Task: estimate the an optimally tuned hybrid (PBE-based, with a spin-orbit correction) result for Cu2ZnSiTe2S2 in C2, no. 5.
Answer: calculated Eg^dir − Eg (optimally tuned hybrid) 0.01 eV

Q: What does an optimally tuned hybrid (PBE-based) give for Al2SiS in I-42d, no. 122?
A: The calculated Eg^dir − Eg (optimally tuned hybrid) is 0.40 eV, the tuned fraction of short-range exact exchange is 23.4 % and the ⟨r²⟩ − ⟨r⟩² of the Wannier function used for tuning is 8.14 Å².

Q: What does an optimally tuned hybrid (PBE-based, with a spin-orbit correction) give for CaCu2S2 in P-3m1?
A: The calculated Eg^dir − Eg (optimally tuned hybrid) is 0.00 eV.

Q: What does an optimally tuned hybrid (PBE-based, with a spin-orbit correction) give for AgMgGaSe3 in I-42d, no. 122?
A: The calculated Eg^dir − Eg (optimally tuned hybrid) is 0.00 eV.